[hybrid DFT (HSE06)] CuAlI4 [I-4]: magnetic moment = 0.00 Bohr magnetons per atom
[r2SCANh] Cu14Hg6In14BPS34 [P1]: volume per atom = 21.6 Å³ per atom
[r2SCAN+rVV10] WF5 [P-1]: magnetic moment = 0.00 Bohr magnetons per atom
[DFT (r2SCAN)] hexagonal Cu2Th3S7 [#173], (10-10) surface: E_surf = 0.75 J/m²
[r2SCAN with the RPA's correction] LiZnN [F-43m], neutral N vacancy: RPA-corrected E_f(VX) for the most electronegative element X = 2.59 eV
[r2SCAN+rVV10] RbW3Te3 [P63/m]: volume per atom = 27.8 Å³ per atom
[DFT (r2SCAN)] monoclinic La6Hf10SnSe6S20 [#12]: volume per atom = 23.7 Å³ per atom
[DFT (r2SCAN)] Li12Al13O26 [P-1], neutral O vacancy, O-rich: defect formation energy = 0.21 eV
[DFT (r2SCAN)] monoclinic PrCoSn2 [#11], (100) surface: E_surf = 0.91 J/m²
[r2SCAN+rVV10] monoclinic Cs4MgCd5Te2S6 [#4]: volume per atom = 31.1 Å³ per atom
[hybrid DFT (HSE06)] Sr3Sc2O5Cl2 [I4/mmm]: theoretical minimum vertical gap between the valence and conduction bands = 6.07 eV, theoretical E_gap with SO coupling = 5.78 eV
[DFT (r2SCAN)] SrLaCdNbO6 [P21], (101) surface: E_surf = 1.23 J/m²
[DFT (PBEsol)] cubic Sr3NTe [#221]: volume per atom = 27.2 Å³ per atom
[DFT (r2SCAN)] In3GaGe10N16 [P1]: density = 6.06 g/cc, energy above the lowest-energy combination of other phases = 130 meV/atom, energy of cohesion = 4.23 eV/atom
[DFT (r2SCAN)] hcp Cu, spin-unpolarized: heat of formation = 0.01 eV/atom
[hybrid DFT (HSE06)] trigonal TaSbO4F2 [#145]: theoretical minimum vertical gap between the valence and conduction bands = 5.17 eV
[DFT (r2SCAN)] CoRu2Pt2Al4 [I4/mmm]: density = 10.53 g/cc, energy above the lowest-energy combination of other phases = 168 meV/atom, energy of cohesion = 5.51 eV/atom, electronic DOS g(EF) = 0.40 per eV per atom
[hybrid DFT (HSE06)] tetragonal CdZnMn2Te4 [#121]: theoretical minimum vertical gap between the valence and conduction bands = 2.54 eV, theoretical E_gap with SO coupling = 2.36 eV
[r2SCANh] orthorhombic Ca5Ge2Te2 [#64]: theoretical minimum vertical gap between the valence and conduction bands = 1.76 eV, theoretical E_gap with SO coupling = 1.67 eV, density = 3.94 g/cc, energy above the lowest-energy combination of other phases = -24 meV/atom
[DFT (r2SCAN)] tetragonal LaCoN [#131]: elastic shear modulus = 56 GPa, elastic modulus = 147 GPa
[GW (G₀W₀@r2SCAN)] tetragonal BaY2PdO5 [#127]: theoretical electronic band gap = 4.13 eV
[DFT (r2SCAN)] hexagonal InZr3N2 [#194], neutral N vacancy (VN), nitrogen-rich environment: defect formation energy = 3.74 eV
[DFT (r2SCAN)] tetragonal Pt5Au4 [#139]: bulk modulus = 214 GPa
[DFT (r2SCAN)] Ni3Pt2 [P-1]: density = 14.77 g/cc, energy above the lowest-energy combination of other phases = 39 meV/atom, energy of cohesion = 5.14 eV/atom, electronic DOS g(EF) = 0.91 per eV per atom
[NEVPT2] defect chalcopyrite HgGa2S4 [#82]: position of the ⁴A_2(⁴F) → ⁴T_1(⁴F) band of Co²⁺ = 0.82 eV, Co²⁺ ⁴A_2 → ⁴T_1(P) transition energy = 2.38 eV
[r2SCANh] triclinic Bi8AuSc7(BO3)16 [#2]: magnetic moment = 0.00 Bohr magnetons per atom
[r2SCAN+U] tetragonal CrVTeO6 [#102]: density = 5.70 g/cc, energy above the lowest-energy combination of other phases = 9 meV/atom
[DFT (r2SCAN)] hexagonal Hf2NbC3 [#194]: γ (most stable face and termination) = 2.27 J/m², work function Φ for the most stable facet and termination = 4.03 eV
[r2SCAN+rVV10] orthorhombic InAl2N3 [#36]: density = 4.94 g/cc, energy above the lowest-energy combination of other phases = 5 meV/atom, energy of cohesion = 5.25 eV/atom
[r2SCAN+U ΔSCF, scaled to measurement] Cs7Ca2H11 [I4/mmm]: predicted lowest Ce³⁺ 4f → 5d excitation energy = 2.24 eV
[G0W0 with spin-orbit coupling] Zn24S23 [Pm]: theoretical electronic band gap = 3.39 eV
[DFT (r2SCAN)] hexagonal Y3Pt8Al19 [#194], (10-10) surface: WF = 3.82 eV